Computed values

- ferroelectric orthorhombic hafnia, complex of Sr incorporated on the Hf sublattice and Sr incorporated on the Hf sublattice, charge -1, spin 1/2, about C1 symmetry, nucleus: Hf with 7 O at 2.04 to 2.22 Å, 2.1 Å from the atom with the most spin: r2SCAN on HSE06 geometries (remark: the electron may be partly the host's own) net spin on the atom (in its Voronoi cell) -0.011 electrons
- one adsorbed Cr atom on an Rh(110) substrate: RPBE (remark: the same calculation in r2SCAN+rVV10 missed its lab check on barriers) hopping diffusion barrier in the easiest direction 0.212 eV, hopping diffusion barrier in the second easiest direction 1.048 eV, barrier for exchange with a surface atom 0.510 eV
- the reaction Co(tmeda)Cl2(g) + 1/2 Si2H6(g) → Co(s) + CH3N(CH3)CHCHN(CH3)CH3(g) + SiCl2(g) + 5/2 H2(g), tmeda: tetramethylethylenediamine: optB88-vdW//rev-vdW-DF2 (remark: this method missed its lab check, putting depositions too far uphill) electronic reaction energy 1.61 eV, reaction free energy with each gas at 1 bar (200 °C) -0.72 eV, reaction free energy with each gas at 1 bar (300 °C) -1.13 eV, reaction free energy with each gas at 1 bar (400 °C) -1.53 eV
- Ti₂AlN (titanium aluminum nitride) (P6₃/mmc, no. 194), O interstitial, most favorable position, O surrounded by 3 Al and 2 Ti atoms, with respect to O in gaseous O₂: r2SCAN+rVV10 on rescaled r2SCAN geometries (remark: not checked against measurements) solution energy (without zero-point energy) -3.90 eV, solution energy (with zero-point energy from r2SCAN) -3.87 eV
- amorphous Ga-Zn oxide (Ga:Zn = 1:2), Zn atom (bonded to 4 O; to 3 O without the defect; 2.75 Å from the defect) at interstitial H (charge +1; as a hydroxyl; nearest metals Zn at 2.3 Å, Zn at 2.4 Å, Ga at 2.5 Å, Zn at 2.8 Å and Zn at 3.0 Å): r2SCAN (remark: such values missed their lab check; a learned potential made the glass) quadrupole coupling C_Q of ⁶⁷Zn 40.3 MHz, field-gradient asymmetry η 0.80
- amorphous GaZnO_x (Ga/Zn = 5/1), O atom (neighbours Ga at 1.86 Å (which has 3 O), Ga at 1.87 Å (4 O), Ga at 2.18 Å (4 O); 2.77 Å from the defect) at an O vacancy with one H 2.4 Å away (charge -1; as H on metal; the missing O was bonded to 2 Ga and 1 Zn; the metals nearest to the vacant site are Ga at 1.5 Å, Zn at 1.7 Å, Ga at 2.1 Å, Ga at 2.6 Å and Ga at 2.9 Å): HSE06 ΔSCF on r2SCAN geometries (remark: not checked against measurements; a learned potential made the glass; metals trap two of the electrons; without the cell's charged background, about 0.2 eV higher per unit of positive charge) core-level O 1s binding-energy shift (relative to its element's mean in the defect-free film) -0.56 eV
- a shorted capacitor of polar (Pca21) ZrO2 (001) between Ti-ended TiN(111) electrodes, 8 cation planes thick, rock-salt TiN strained to fit the film, abrupt single-domain model, polarization counted from cubic fluorite, with 1 O removed for each outermost cation at its top interface, polarized toward the top interface: PBEsol with a finer k-mesh on r2SCAN+rVV10 geometries (remark: the same calculation in HSE06 missed its lab check; a band edge is near the Fermi level in r2SCAN+rVV10, so carriers may spill into the film; electrons in the film probably pin an interface's barrier; the film became distorted at an interface) electron barrier (interface that the polarization points away from) 0.74 eV, electron barrier (interface that the polarization points toward) 0.16 eV, hole barrier (interface that the polarization points away from) 3.12 eV, hole barrier (interface that the polarization points toward) 3.70 eV
- gaseous SiCl(OMe), name: chloro(methoxo)silicon: G0W0@ωB97X-D3(BJ)//ωB97X-D3(BJ) binding energy of occupied level 1 (counted from the highest, with levels of like energy grouped) 9.9 eV, binding energy of occupied level 2 (counted from the highest, with levels of like energy grouped) 11.8 eV, binding energy of occupied level 3 (counted from the highest, with levels of like energy grouped) 12.4 eV, binding energy of occupied level 4 (counted from the highest, with levels of like energy grouped) 12.5 eV, binding energy of occupied level 5 (counted from the highest, with levels of like energy grouped) 14.9 eV, binding energy of occupied level 6 (counted from the highest, with levels of like energy grouped) 16.2 eV
- cubic yttria, Ca incorporated on the Y sublattice, Y site surrounded by 6 O atoms averaging 2.28 Å away, m_tot(q = +1) = 2 μB, m_tot(q = 0) = 1 μB: DD-r2SCAN (remark: the same atoms are lower as another defect; from an extrapolated curve; such values missed their lab check) relaxation energy (charge +1, from the geometry of charge 0) 1.21 eV, Huang Rhys factor (charge +1, from the geometry of charge 0) 33
- H-passivated Ge(100)-(2×1), one H per dimer atom, with 12.5 O per nm² adsorbed, removal of one surface atom as GeO(g), cell area 1.28 nm²: rev-vdW-DF2//r2SCAN+rVV10 (remark: not checked against measurements; a rebuilt layer, which a real surface needn't reach; an upper bound) removal energy (at the easiest site found, with any ligands taken from the surface) 3.94 eV
- NH₂/NH-terminated β-Si₃N₄(0001) (6.0 NH₂ nm⁻², 6.0 NH nm⁻²), band of the bend of SiH bonded to two Cl and N (mixed with the symmetric Si-N stretch of NH bonded to two Si; skeletal bend at SiH bonded to two Cl and N; the lower in wavenumber of 2 such; one mode per cell) at the reacting site after the step N-H* + SiHCl3 → N-SiHCl2* + HCl, simulation cell of 1.5 nm²: PBEsol (remark: not checked against measurements; the product may have lower forms) infrared intensity (per cell, field normal to the surface) 7.4 km/mol
- Hf₀.₅Zr₀.₅O₂:Sr (Pca2₁, 3.12% cation-site substitution, 1.56% of O sites vacant for charge balance), (111) layer, -1% biaxial strain, one quasi-random Zr₁₆Hf₁₅SrO₆₃ structure, lowest polarization-inversion path found with no constraint on the path, 32 formula units: HSE06 on r2SCAN+rVV10 geometries calculated band gap (at the transition state) 5.24 eV
- clean InP(110) surface with an adsorbed Pd_2 cluster, putative global minimum, including any reaction with the surface: r2SCAN+rVV10 (remark: this method missed its lab check; an atom lies within the surface; includes the cost of raising sunken adatoms to the surface; it reacts with the surface, and a lower structure may well be missing) binding energy per atom against isolated adatoms (positive if bound) 0.12 eV
- wurtzite GaN co-doped with Ca (8.33% of cation sites) and Nb (4.17% of cation sites), no applied stress, one quasirandom Ga₄₂Ca₄Nb₂N₄₈ supercell, single-domain homogeneous reversal by way of the h-BN-type structure: HSE06 on r2SCAN+rVV10 geometries (remark: not checked against measurements) switching barrier 378.4 meV per formula unit
- H transfer to the surface (Si₃H₈* → SiH₃SiH₂SiH₂* + H*) on the Si-terminated NbSi₂(101̄2) slab with a preadsorbed F layer of 16.3 atoms nm⁻², A = 1.53 nm²: rev-vdW-DF2 (remark: the layer has a lower arrangement that the search missed; the barrier may be far too high, as the path may not begin at the reactant's lowest pose; the surface itself rearranges; counts from the reactant's rearranged layer; the top may be too high, as its layer is in a higher form than the reactant's; may include a further rebuilding of the surface) Si-H distance in the transition state (breaking bond) 2.12 Å, magnitude of the transition state's imaginary frequency (rigid slab) 535 cm-1, net Bader charge on the adsorbate in the transition state -0.03 e, zero-point correction to the forward barrier -0.05 eV
- bare wurtzite ZnO(10-10), surface O atom (bonded to H and 3 Zn; donating an H bond to S; 0.1 Å below the adsorbate-free surface's top heavy atom) beside reacted EtSH (split into C2H5S (on Zn) and H (on O)), coverage 0.75 per nm²: r2SCAN ΔSCF on r2SCAN+rVV10 geometries (remark: its lab check passed, but had no case like this; other products may be lower) core-level O 1s binding energy (from the vacuum level of the adsorbate-free surface, calibrated to one measured line) 536.92 eV, core-level O 1s binding-energy shift (relative to the substrate's own line) 1.45 eV, initial-state part of the O 1s shift (relative to the substrate's own line) 0.85 eV, final-state (screening) part of the O 1s shift (relative to the substrate's own line) 0.60 eV
- the reaction HCHO* → HCO* + H* on Ir(111) precovered with 1.9 hfac per nm², 1.61 nm² cell, hfac: hexafluoroacetylacetonate: r2SCAN+rVV10//rev-vdW-DF2 (remark: the same calculation in rev-vdW-DF2 missed its lab check on clean surfaces' barriers; the saddle is mainly another motion than the bond's breaking; the clean surface's cell may differ in width; the clean surface's value is doubtful) energy of the transition state less that on the clean surface, both relative to the gas 0.01 eV
- zinc-blende GaAs (F-43m), C on As's site next to Se on As's site, charge 0, atom: Ga with 1 C at 2.02 Å, 2 As at 2.49 Å and 1 Se at 2.69 Å, 2.0 Å from the defect: PBEsol ΔSCF on r2SCAN geometries (remark: such values missed their lab check, which had only other elements; one k-point can split like atoms by about 0.3 eV) core-level Ga 2p binding-energy shift (relative to the perfect crystal) 0.21 eV
- amorphous GaZnO_x (Ga/Zn = 2/1), O atom (bonded to 1 Ga and 2 Zn at 1.79 to 1.98 Å), melt-quench model no. 7, without defects: r2SCAN (remark: such values missed their lab check; a learned potential made the glass) quadrupole coupling C_Q of ¹⁷O -4.41 MHz, field-gradient asymmetry η 0.81
- dissociation of adsorbed CH₃CHCH₂ into CH₃CHCH* and H* on Al-terminated Ni₂Al₃(101̄1): RPBE//rev-vdW-DF2 activation barrier from the adsorbed reactant 1.32 eV, energy of the transition state relative to the gas-phase reactant 0.38 eV
- gaseous Ni(MeCp)2, name: bis(methylcyclopentadienyl)nickel: G0W0@ωB97X-D3(BJ)//ωB97X-D3(BJ) (remark: not checked against measurements) binding energy of occupied level 1 (counted from the highest, with levels of like energy grouped) 6.7 eV, binding energy of occupied level 2 (counted from the highest, with levels of like energy grouped) 8.5 eV, binding energy of occupied level 3 (counted from the highest, with levels of like energy grouped) 8.5 eV, binding energy of occupied level 4 (counted from the highest, with levels of like energy grouped) 8.8 eV, binding energy of occupied level 5 (counted from the highest, with levels of like energy grouped) 8.9 eV, binding energy of occupied level 6 (counted from the highest, with levels of like energy grouped) 9.3 eV
- Re (rhenium) (P6₃/mmc, no. 194), freestanding 0.97-nm-diameter nanowire oriented along the [21̄1̄0] direction, 14 atoms per unit cell: r2SCAN mean change in bond length on relaxing from the ideal cut -2.3 %, largest distance between nuclei across the wire 8.8 Å
- Cu substituting for Ru at the coincidence interface of RuAl(110) with Ta-terminated WC-type TaN(0001), one solute atom per 1.51 nm², matched at 6:10 surface cells, rotated by 24.7°, TaN strained by 1.6% and -0.5%: r2SCAN (remark: not checked against measurements; an idealized interface, with no sites tried inside the TaN) segregation energy from a substitutional site in bulk RuAl (negative if bound) (most stable site) 0.08 eV
- loss of H⁺ from [Au(NH₂OH)(H₂O)]⁺ to give [Au(NH₂OH)(OH)] in water, ligand, in any protonation state: hydroxylamine: ωB97M-V/SMD//B3LYP-D4 with no outer waters and a literature proton hydration energy (remark: this method missed its lab check; the method's mean absolute error on like measurements is 4.1 log units) pKa at 25 °C 2.4, standard Gibbs energy of reaction at 25 °C 13.4 kJ/mol
- bixbyite indium(III) oxide, Te incorporated on the O sublattice, total magnetization (μB): 1 for q = +3, 0 for q = +2, metastable minimum for q = +2: HISS (remark: it has rearranged away from the named sites; one charge is never the lowest (negative U); such values missed their lab check) vertical emission energy if radiative (electron capture at charge +3) 0.22 eV, vertical photoionization energy (electron release from charge +2) 2.65 eV
- splitting of a free GaCl₂(NC₄H₈) molecule into neutral GaCl(NC₄H₈) and Cl fragments, ligand: pyrrolidino: CCSD(T)//ωB97X-D3(BJ) (remark: not checked against measurements) bond dissociation energy at 0 K 4.39 eV
- amorphous InGaO_x (In/Ga = 2/1), O atom (of a hydroxyl; neighbours In at 2.21 Å (which has 6 O), In at 2.27 Å (5 O), In at 2.33 Å (5 O); H at 0.973 Å; 0.97 Å from the defect) at interstitial H (charge -1; as a hydroxyl; nearest metals In at 2.6 Å, In at 2.6 Å, In at 2.8 Å, In at 2.9 Å and In at 3.3 Å): r2SCAN (remark: such values missed their lab check; a learned potential made the glass; metals trap two of the electrons, and in HSE06 such forms are almost never as stable as charge +1) quadrupole coupling C_Q of ¹⁷O -6.16 MHz, field-gradient asymmetry η 0.51
- GaSb (F-43m), interstitial Zn at the Ga core of the 90° Shockley partial, Burgers vector 1/6⟨112⟩, line along ⟨110⟩, glide plane (111), core structure: glide set, with the double-period reconstruction, one defect per 17.3 Å of line: r2SCAN (remark: this method missed its lab check in Si) binding energy to the dislocation (positive if they attract, Fermi level 0.07 eV above the valence band) 0.95 eV, binding energy to the dislocation (positive if they attract, Fermi level 0.37 eV above the valence band) 0.72 eV
- beta-gallium(III) oxide (C2/m, no. 12), Li incorporated on the Ga sublattice, charge 0, spin 1, on the Ga site with 4 O at a mean 1.84 Å, about C1 symmetry, nucleus: Ga with 6 O at 1.93 to 2.06 Å, 2.02 Å from the atom with the most spin, mean of 2 alike: HSE06 quadrupole coupling eQVzz/h of ⁶⁹Ga 13.6 MHz, field-gradient asymmetry η 0.48, net spin on the atom (in its Voronoi cell) -0.007 electrons, net s spin on the atom (in its PAW sphere) -0.004 electrons, net p spin on the atom (in its PAW sphere) -0.007 electrons
- C (carbon) (Fd3̄m, no. 227), S at a substitutional site, charge -1, spin 1/2, about C2v symmetry, nucleus: C with 4 C at 1.54 to 1.55 Å, 4.57 Å from the atom with the most spin, mean of 2 alike: PBEsol on HSE06 geometries (remark: probably depends on the cell's size) isotropic ¹³C hyperfine coupling a 18.5 MHz, axial ¹³C hyperfine coupling b (A∥ = a + 2b) -0.12 MHz, net spin on the atom (in its Voronoi cell) 0.005 electrons
- amorphous InGaO_x (In/Ga = 1/2), Ga atom (bonded to 4 O; to 5 O without the defect; 2.16 Å from the defect) at an O vacancy (charge +2; the missing O was bonded to 3 Ga; nearest metals Ga at 1.9 Å, Ga at 2.2 Å, Ga at 2.6 Å, In at 2.8 Å and Ga at 3.1 Å): HSE06 on r2SCAN geometries (remark: such values missed their lab check; a learned potential made the glass; includes a lasting rearrangement of the glass; the sign means little, as η is near 1) quadrupole coupling C_Q of ⁷¹Ga -23.0 MHz
- Zr on Al sites at the (211) twin boundary in θ-CuAl₂, 1 solute atom per 0.74 nm²: r2SCAN (remark: not checked against measurements) segregation energy from a substitutional site in bulk CuAl2 (negative if bound) (most stable site) -0.39 eV